Crystal & Case & Method & Remark & Result \\
\hline
La$_{2}$O$_{3}$ with an amorphous structure & reaction La-O + HCl → La-Cl + H-O of one molecule with one La-O bond, reaction at one typical 2.41 Å bond, where the attacked La has 6 O ligands and the departing O binds 4 La at 95°, 98° and 110° to that bond & PBE0-D3(BJ) on r²SCAN+rVV10 geometries & a learned potential made the glass; the molecule falls apart with no barrier; the attacked bond doesn't fully break & computed gap of the cell at Γ (in the product) 5.62 eV \\
amorphous Hf2Si2O5N2 & reaction Hf-O + H2 → Hf-H + H-O of one molecule with one Hf-O bond, at one 2.17 Å bond picked as typical, with the attacked Hf bonded to 6 O and 1 N, and the leaving O to 1 Si and 2 Hf at angles of 98° and 121° to the bond & r²SCAN+rVV10 & a learned potential made the glass & computed gap of the cell at Γ (before the molecule comes) 3.65 eV; computed gap of the cell at Γ (with the molecule beside it, before it reacts) 3.66 eV \\
Nb$_{2}$O$_{5}$ with an amorphous structure & reaction Nb-O + CH3OH → Nb-OCH3 + H-O of one molecule with one Nb-O bond, attack on Nb bonded to 5 O, cleaving one typical 1.83 Å bond to O that bridges 2 Nb at 136° & PBE0-D3(BJ) on r²SCAN+rVV10 geometries & a learned potential made the glass; the attacked bond doesn't fully break; the search may have missed a lower form & computed gap of the cell at Γ (at the transition state) 4.98 eV; computed gap of the cell at Γ (in the product) 4.92 eV \\
BPSG (Si$_{28}$B$_{6}$P$_{4}$O$_{75}$ model, Si:B:P = 14:3:2) & reaction Si-O + HCl → Si-Cl + H-O of one molecule with one Si-O bond, attack on Si bonded to 4 O, cleaving one typical 1.6 Å bond to O that bridges 2 Si at 138° & r²SCAN+rVV10 & the glass is a bond-switching model & computed gap of the cell at Γ (before the molecule comes) 5.61 eV; computed gap of the cell at Γ (with the molecule beside it, before it reacts) 5.61 eV \\
Si$_{32}$P$_{4}$O$_{74}$ model of phosphosilicate glass with one phosphorus atom per eight silicon atoms & reaction P-O + CH3OH → P-OCH3 + H-O of one molecule with one P-O bond, attack on P bonded to 4 O, cleaving one typical 1.58 Å bond to O that bridges 2 P at 132° & r²SCAN+rVV10 & the glass is a bond-switching model; the highest of 2 saddles; the H passes by way of another atom & computed gap of the cell at Γ (at the transition state) 4.79 eV \\
amorphous Si2N2O & reaction Si-N + CH3OH → Si-OCH3 + H-N of one molecule with one Si-N bond, at one 1.75 Å bond picked as typical, with the attacked Si bonded to 1 O and 3 N, and the leaving N to 3 Si at angles of 87° and 134° to the bond & PBE0-D3(BJ) on r²SCAN+rVV10 geometries & a learned potential made the glass; the attacked bond doesn't fully break & computed gap of the cell at Γ (at the transition state) 5.95 eV; computed gap of the cell at Γ (in the product) 5.80 eV \\
SrTiO$_{3}$ with an amorphous structure & reaction Sr-O + H2 → Sr-H + H-O of one molecule with one Sr-O bond, single typical site, bond length 2.36 Å, first shell of target Sr: 8 O, of leaving O: 1 Ti and 3 Sr, angles to the bond at O: 102°, 110°, 118° & PBE0-D3(BJ) on r²SCAN+rVV10 geometries & a learned potential made the glass; reducing the cations instead may be far more favourable; the attacked bond doesn't fully break & computed gap of the cell at Γ (at the transition state) 4.07 eV; computed gap of the cell at Γ (in the product) 4.25 eV \\
MgSiO$_{3}$ with an amorphous structure & reaction Mg-O + H2 → Mg-H + H-O of one molecule with one Mg-O bond, a single bond of length 1.91 Å selected for low TS energy, target Mg bound to 5 O, departing O bound to 1 Si plus 2 Mg at 88° and 170° from the bond & PBE0-D3(BJ) on r²SCAN+rVV10 geometries & a learned potential made the glass; the attacked bond doesn't fully break & computed gap of the cell at Γ (at the transition state) 5.49 eV; computed gap of the cell at Γ (in the product) 5.74 eV \\
ZnSnO$_{3}$ with an amorphous structure & reaction Sn-O + H2 → Sn-H + H-O of one molecule with one Sn-O bond, a single bond of length 1.96 Å selected for low TS energy, target Sn bound to 5 O, departing O bound to 2 Zn plus 1 Sn at 104° and 124° from the bond & PBE0-D3(BJ) on r²SCAN+rVV10 geometries & a learned potential made the glass; reducing the cations instead may be far more favourable; the attacked bond doesn't fully break & computed gap of the cell at Γ (in the product) 3.27 eV \\
GeS$_{2}$ with an amorphous structure & reaction S-S + CH3OH → S-OCH3 + H-S of one molecule with one S-S bond, at one 2.06 Å bond picked for a low product, with the attacked S bonded to 1 S and 1 Ge, and the leaving S to 1 S and 1 Ge at an angle of 95° to the bond & PBE0-D3(BJ) on r²SCAN+rVV10 geometries & a learned potential made the glass; the highest of 2 saddles & computed gap of the cell at Γ (at the transition state) 2.51 eV \\
amorphous HfAl2O5 & reaction Hf-O + HCl → Hf-Cl + H-O of one molecule with one Hf-O bond, at one 2.3 Å bond picked for a low transition state, with the attacked Hf bonded to 7 O, and the leaving O to 2 Al and 1 Hf at angles of 99° and 128° to the bond & PBE0-D3(BJ) on r²SCAN+rVV10 geometries & a learned potential made the glass; the molecule falls apart with no barrier; the attacked bond doesn't fully break & computed gap of the cell at Γ (in the product) 6.43 eV \\
methylated silica glass (SiCOH) with three Si atoms per methyl group (simulation cell Si$_{30}$C$_{10}$O$_{55}$H$_{30}$) & reaction Si-CH3 + H2S → Si-SH + CH4 of one molecule with one Si-CH3 bond, site selected as typical, Si–C distance 1.84 Å, first shell of 3 O and 1 C for the attacked Si, 3 H and 1 Si for the leaving C, Si–C–neighbor angles 110°, 111°, 111° & r²SCAN+rVV10 & the glass is a bond-switching model; the saddle has a second imaginary mode & computed gap of the cell at Γ (at the transition state) 4.33 eV \\
H-free a-SiO_xC_y with 9 at.% C (cell composition Si$_{42}$C$_{10}$O$_{64}$) & reaction Si-C + HBr → Si-Br + H-C of one molecule with one Si-C bond, reaction at Si having 3 Si–O and 1 Si–C bonds, cleaving a representative 1.89 Å bond to C that is 4-fold coordinated by Si at 107°, 114° and 117° to the cleaved bond & PBE0-D3(BJ) on r²SCAN+rVV10 geometries & the glass is a bond-switching model & computed gap of the cell at Γ (before the molecule comes) 7.16 eV \\
TeO$_{2}$ with an amorphous structure & reaction Te-O + NH3 → Te-NH2 + H-O of one molecule with one Te-O bond, at one 1.84 Å bond picked for a low transition state, with the attacked Te bonded to 4 O, and the leaving O to 1 Te & r²SCAN+rVV10 & a learned potential made the glass & computed gap of the cell at Γ (before the molecule comes) 3.04 eV; computed gap of the cell at Γ (with the molecule beside it, before it reacts) 2.92 eV \\
SnO$_{2}$ with an amorphous structure & reaction Sn-O + HBr → Sn-Br + H-O of one molecule with one Sn-O bond, one typical bond, r = 2.17 Å, θ(Sn–O–Sn) = 101°/106° to it, nearest neighbors of attacked Sn: 6 O, of leaving O: 3 Sn & PBE0-D3(BJ) on r²SCAN+rVV10 geometries & a learned potential made the glass; the molecule falls apart with no barrier & computed gap of the cell at Γ (in the product) 2.84 eV \\
amorphous HfSiO4 & reaction Hf-O + H2S → Hf-SH + H-O of one molecule with one Hf-O bond, at one 2 Å bond picked for a low transition state, with the attacked Hf bonded to 6 O, and the leaving O to 1 Si and 1 Hf at an angle of 164° to the bond & PBE0-D3(BJ) on r²SCAN+rVV10 geometries & a learned potential made the glass; the attacked bond doesn't fully break & computed gap of the cell at Γ (in the product) 5.81 eV \\
Y$_{2}$O$_{3}$ with an amorphous structure & reaction Y-O + H2 → Y-H + H-O of one molecule with one Y-O bond, one bond selected for low E$_{TS}$, r = 2.32 Å, CN(attacked Y) = 6 O, CN(leaving O) = 3 Y, θ(Y–O–Y) = 96° and 131° relative to the bond & PBE0-D3(BJ) on r²SCAN+rVV10 geometries & a learned potential made the glass & computed gap of the cell at Γ (before the molecule comes) 5.98 eV; computed gap of the cell at Γ (with the molecule beside it, before it reacts) 6.09 eV; computed gap of the cell at Γ (at the transition state) 6.09 eV; computed gap of the cell at Γ (in the product) 5.88 eV \\
amorphous La2Si2O7 & reaction Si-O + H2 → Si-H + H-O of one molecule with one Si-O bond, at one 1.64 Å bond picked for a low product, with the attacked Si bonded to 4 O, and the leaving O to 1 Si and 2 La at angles of 96° and 108° to the bond & r²SCAN+rVV10 & a learned potential made the glass; the highest of 3 saddles; a higher saddle may lie on the way & computed gap of the cell at Γ (at the transition state) 4.29 eV \\
Ga$_{2}$O$_{3}$ with an amorphous structure & reaction Ga-O + H2S → Ga-SH + H-O of one molecule with one Ga-O bond, one bond selected for low E$_{TS}$, r = 1.91 Å, CN(attacked Ga) = 5 O, CN(leaving O) = 3 Ga, θ(Ga–O–Ga) = 120° and 121° relative to the bond & PBE0-D3(BJ) on r²SCAN+rVV10 geometries & a learned potential made the glass & computed gap of the cell at Γ (before the molecule comes) 4.58 eV; computed gap of the cell at Γ (with the molecule beside it, before it reacts) 3.87 eV \\
amorphous As2Se3 & reaction Se-Se + H2O → Se-OH + H-Se of one molecule with one Se-Se bond, at one 2.36 Å bond picked for a low product, with the attacked Se bonded to 1 Se and 1 As, and the leaving Se to 1 Se and 1 As at an angle of 108° to the bond & PBE0-D3(BJ) on r²SCAN+rVV10 geometries & a learned potential made the glass; the highest of 2 saddles; a higher saddle may lie on the way & computed gap of the cell at Γ (at the transition state) 2.20 eV \\